Calculated properties

We ran HSEsol on PbIn16Se7S16 [Cm] and found that its calculated band gap is 1.70 eV.